1. LaOF (space group P-62m): hybrid DFT (HSE06) calculated least direct gap 4.38 eV
2. La3ThO5N (space group Pm): DFT (r2SCAN) calculated least direct gap 3.10 eV
3. BaGa2Te4 (space group Cccm): hybrid DFT (HSE06) calculated least direct gap 1.41 eV
4. Mn5ZrSi8O24 (space group C222): r2SCAN+U+rVV10 calculated least direct gap 0.79 eV